DFT results

| crystal | system | theory | remark | +3/+2 transition energy with respect to the valence-band top of monoclinic HfO₂ [eV] | +2/+1 transition energy with respect to the valence-band top of monoclinic HfO₂ [eV] |
|---|---|---|---|---|---|
| near-interface V_O–N defect in the m-HfO₂(001)/a-SiO₂ stack | at a depth of 0.8 Å in monoclinic HfO₂ from interface 2 | HSE | one site in one model; includes a wider rearrangement of the stack; this method missed its lab check | 1.78 | 2.38 |